Calculated properties

Task: estimate the r2SCAN meta-GGA result for Ba₅La₃O₁₅TaZn₃ (space group P6₃mc, no. 186).
Answer: computed least direct gap 4.15 eV